ordered AlP<sub>0.4</sub>As<sub>0.6</sub>(11-20) surface [R3m, rhombohedral], film thickness 4.0 Å by DFT-PBEsol => surface energy 0.71 J/m2
GeO<sub>4</sub>Ti(010) surface [Cmmm, orthorhombic], film thickness 9.8 Å by DFT-PBEsol (remark: doubtful: it includes the strain energy of another functional's geometry) => surface energy 1.23 J/m2
CHf<sub>4</sub>N(100) surface [Cmmm, orthorhombic], film thickness 3.8 Å by SevenNet-l3i5 (machine-learned potential) => surface energy 1.66 J/m2
O<sub>4</sub>SnTi(100) surface [Pmn2<sub>1</sub>, orthorhombic], film thickness 4.6 Å by rigid-ion Morse (force field) => surface energy 2.50 J/m2
PbTl(11-20) surface [R-3m, rhombohedral], film thickness 10.3 Å by SevenNet-0 (machine-learned potential) => surface energy 0.17 J/m2
ordered In<sub>0.5</sub>Ga<sub>0.5</sub>Sb<sub>0.5</sub>As<sub>0.5</sub>(11-20) surface [P3m1, trigonal], film thickness 6.6 Å by DFT-PBE => surface energy 0.41 J/m2
L12-ordered Au<sub>3</sub>Cu(111) surface, film thickness 11.5 Å by WC (remark: doubtful: it includes the strain energy of another functional's geometry) => surface energy 1.11 J/m2
NaBiSeTe [R3m], (11-20) surface, 6.5 Å film by LAK (remark: doubtful: it includes the strain energy of another functional's geometry) => surface energy 0.47 J/m2
NiZnAl4 [I422], (100) surface, 9.1 Å film by DFT (LDA) (remark: doubtful: it includes the strain energy of another functional's geometry) => surface energy 1.32 J/m2
magnesium metasilicate(100) surface [C2/m, monoclinic], film thickness 18.5 Å by PBE+D3(BJ) (remark: doubtful: it includes the strain energy of another functional's geometry) => surface energy 0.47 J/m2
hcp nickel(0001) surface [P6<sub>3</sub>/mmc, hexagonal], film thickness 10.0 Å by DFT-PBEsol => surface energy 2.24 J/m2; vs lab value: Ni (Fm-3m): mean surface energy = 1.94 J/m² (at melting point, in vacuum, zero creep)
LaNi<sub>2</sub>Si(11-20) surface [R-3m, rhombohedral], film thickness 4.0 Å by SevenNet-0 (machine-learned potential) => surface energy 1.07 J/m2
vacancy-ordered double perovskite rubidium hexabromostannate(IV) [Fm-3m, cubic], (111) facet, film thickness 12.3 Å by DFT-r2SCAN => surface energy 0.07 J/m2
ditantalum pentoxide(010) surface [Cmmm, orthorhombic], film thickness 6.5 Å by DFT-PBEsol => surface energy 0.77 J/m2
ordered In<sub>0.5</sub>Ga<sub>0.5</sub>Sb(11-20) surface [P3m1, trigonal], film thickness 6.8 Å by PBE+D3 (remark: doubtful: it includes the strain energy of another functional's geometry) => surface energy 0.48 J/m2
GeNbScSi(010) surface [Pmc2<sub>1</sub>, orthorhombic], film thickness 5.2 Å by DFT-PBEsol => surface energy 2.29 J/m2
CoSiV(110) surface [F-43m, cubic], film thickness 11.5 Å by DFT-r2SCAN => surface energy 2.96 J/m2
hexagonal titanium diboride(11-20) surface, film thickness 10.6 Å by PET-OMAD-S (machine-learned potential) => surface energy 4.03 J/m2
TiCrAlC [P-3m1], (10-10) surface, 12.8 Å film by DFT-PBE (remark: doubtful) => surface energy 2.73 J/m2
C<sub>3</sub>NTi<sub>4</sub>(11-20) surface [R-3m, rhombohedral], film thickness 6.1 Å by PET-MAD-S 1.6 (machine-learned potential) => surface energy 3.63 J/m2
Mg<sub>2</sub>O<sub>3</sub>Zn(001) surface [Immm, orthorhombic], film thickness 13.6 Å by DFT-PBE => surface energy 2.00 J/m2
Sc2O3 [C2/m], (100) surface, 22.5 Å film by rigid-ion Morse (force field) => surface energy 1.71 J/m2
Sc2Pt [Pnma], (001) surface, 16.5 Å film by DFT-PBEsol (remark: doubtful: it includes the strain energy of another functional's geometry) => surface energy 1.54 J/m2
ordered Cd<sub>0.2</sub>Hg<sub>0.8</sub>Te(100) surface [I-4m2, tetragonal], film thickness 7.1 Å by PBEsol+D3 => surface energy 0.39 J/m2